Computed values

compound  system  functional  remark  distance from Cu to P (the nearest P) [Å]  stretching force constant between Cu and P (the nearest P) [eV/Å²]  distance from Cu to P (the 2nd to 4th nearest P) [Å]  stretching force constant between Cu and P (the 2nd to 4th nearest P) [eV/Å²]  distance from Cu to In (the 3 nearest In) [Å]  stretching force constant between Cu and In (the 3 nearest In) [eV/Å²]
indium monophosphide (InP)  point defect Cu(i), charge state +1  DFT-HSE06  rough, as it relaxed to another structure than r2SCAN's; that move may be an artifact of one k-point  2.52  0.8  2.54  0.7  3.03  0.9